r2SCAN meta-GGA predicts that Ba3O6Pd2Sr [C2] has an average Pd-site bond length (4 nearest neighbors) of 2.053 angstrom.